Computed values

Crystal & Space group & Case & Theory & Remark & Result \\
\hline
Pb$_2$ZnF$_6$ & Cmce & element: F, temperature: 800, vacancies: 0 & PET-MAD, by classical dynamics & an upper limit & log10 of the F tracer diffusivity (or its upper bound) at 800 K in the defect-free crystal from universal MLIP molecular dynamics -7.30 cm²/s; decimal logarithm of the perfect-crystal fluorine-ion conductivity at 800 K (universal-potential molecular dynamics, estimate or upper limit) -2.12 S/cm \\
ThRb$_{2}$F$_{6}$ & Immm, No. 71 & element: F, temperature: 800, vacancies: 0 & PET-MAD, by classical dynamics & - & log10 of the F tracer diffusivity (or its upper bound) at 800 K in the defect-free crystal from universal MLIP molecular dynamics -5.52 cm²/s; decimal logarithm of the perfect-crystal fluorine-ion conductivity at 800 K (universal-potential molecular dynamics, estimate or upper limit) -1.01 S/cm; activation energy for F diffusion in the perfect crystal from MD with a universal potential 0.35 eV \\